Computed values

- TiAlN2 in I41/amd, Cr migration by the interstitial mechanism, an ordered alloy: optB86b-vdW on r²SCAN geometries (remark: not checked against measurements) migration energy along [001] 0.43 eV, activation energy for migration in three dimensions 0.67 eV, dissolution energy of Cr at the rate-limiting saddle point (reference: bulk chromium) 8.48 eV
- diffusion of the Sc self-interstitial along the Σ3 (112)[1-10] symmetric tilt grain boundary in L12 Al3Sc: GGA-PBEsol (remark: not checked against measurements; a path might leave an antisite behind) migration barrier along [1-10] 2.39 eV
- trigonal Ni2Al3 in P-3m1, trigonal, vacancy-mediated migration of Be, substituting for Ni, as a complex with a vacant Ni site: RPBE on r²SCAN geometries (remark: not checked against measurements; the whole cell distorts, so it may depend on the cell's size; an upper bound; activation energies built on it missed their lab check) migration energy in the (001) plane 2.33 eV, E_m (3D), upper bound 2.47 eV, peak energy of the highest impurity–vacancy exchange step, measured from the most strongly bound impurity–vacancy pair 2.05 eV
- Ta in P42/mnm, Ir migration by the interstitial mechanism: optB86b-vdW on r²SCAN geometries (remark: not checked against measurements; activation energies built on it missed their lab check) migration energy along [001] 0.82 eV, activation energy for migration in three dimensions 1.15 eV